Simulation summary

Calculations on Fe3SSe2 [P4/nmm, No. 129] (+1.6% biaxial strain in the (001) plane, other dimensions held) with rev-vdW-DF2 yield a calculated E_gap of 0.0 eV. With PBE, we obtain for LaAsP2 [C2/m, No. 12] (+3% biaxial strain in the (010) plane) a calculated E_gap of 0.0 eV. With LDA, we obtain for HfSn2S5Se [P3m1] a calculated E_gap of 0.6 eV. With LAK, we obtain for HfAlC2 [R-3m, No. 166] (+1% biaxial strain in the (0001) plane) a calculated E_gap of 0.0 eV. Calculations on In6Al2N7As [Cm, No. 8] with RPBE yield a calculated E_gap of 0.0 eV. With PBE, we obtain for Sc2InGaO6 [R3, No. 146] (-1% uniaxial strain along [0001]) a calculated E_gap of 3.4 eV. Calculations on Pb3CdS4 [Pmmm, No. 47] (+2% biaxial strain in the (001) plane, other dimensions held) with r2SCAN yield a calculated E_gap of 0.5 eV. Calculations on HgZn3S4 [Pm] (+1% biaxial strain in the (010) plane) with HSE06@PBE yield a calculated E_gap of 2.1 eV.